At the r2SCAN+rVV10 level, GaCdSbS (space group R3m) shows a Ga–S nearest-neighbor distance of 2.33 Å, a Cd–S nearest-neighbor distance of 2.60 Å and a Ga–Sb nearest-neighbor distance of 2.60 Å.

According to r2SCAN+rVV10, C12H18AgN5O3S (space group Pmn21) has an atomic volume of 9 Å³/atom.

According to r2SCAN+rVV10 shifted to the HSE06 gap, C10H8Br2Cl2CuN2 (space group P2_1/c) has a photon energy hν at the 1 per micron onset of direct absorption of 3.86 eV, a computed blueshift of the absorption onset from the bandgap of 0.59 eV, a photon energy hν at the 10 per micron onset of direct absorption of 4.94 eV, an absorption coefficient at 589 nm from direct transitions of 0.00 per μm and an ideal PCE at 0.5 μm absorber thickness (direct transitions only) of 0.2 %.

At the DFT-r2SCAN level, Ag4Au5 (space group I4/mmm) shows an average Ag Bader charge of 0.22 e and an average Au Bader charge of -0.18 e.

According to DFT-r2SCAN, AuCoSb2 (space group P-3m1) has a CIE 1976 lightness of 78, a CIELAB a* of 3, a CIELAB b* (+ yellow, − blue) of 2 and a C* (CIELAB color) of 4.

At the r2SCAN+U level, FeMnMgO4 (space group P4_122) shows a n(Mn 3d) per atom summed over filled states of 4.9, an occupied Mn 3d band center relative to the valence band maximum of -3.87 eV, a n(Fe 3d) per atom summed over filled states of 5.7, an occupied Fe 3d band center relative to the valence band maximum of -6.09 eV, a n(O 2p) per atom summed over filled states of 5.2 and an occupied O 2p band center relative to the valence band maximum of -3.62 eV.

According to DFT-r2SCAN, Ca5In2P6 (space group Pbam) has a pressure derivative of the band gap of 1.0 meV/GPa, a computed hydrostatic deformation potential of the gap (dE_g/dlnV) of -0.06 eV, a computed derivative of the smallest direct gap with respect to ln V of 0.06 eV and a bulk modulus B of 58.0 GPa.

According to DFT-r2SCAN, GaNiDy (space group Pnma) has an absolute value of the nuclear quadrupole coupling constant of gallium of 22.7 MHz and a highest nuclear quadrupole resonance frequency of gallium of 11.3 MHz.

At the DFT-r2SCAN level, Al3PtU2 (space group P6_3/mmc) shows a net spin moment of 0.7 μB/atom.

According to r2SCAN+rVV10, TlNaRb2Cl6 (space group P2_1/c) has a V_zz(Rb) of 1.68 ×10²¹ V/m², an asymmetry parameter of the electric field gradient at Rb of 0.58, an absolute value of the nuclear quadrupole coupling constant of rubidium of 5.41 MHz, a highest nuclear quadrupole resonance frequency of rubidium of 2.85 MHz, a V_zz(Na) of -0.089 ×10²¹ V/m² and an asymmetry parameter of the electric field gradient at Na of 0.65.

According to r2SCAN+U, Ni2SrO4 (space group P2_1/m) has a paramagnetic Curie–Weiss temperature of 1.8 K.

According to r2SCAN+rVV10, ZnBa2As2 (space group Cmc2_1) has a computed min. direct gap of 0.53 eV.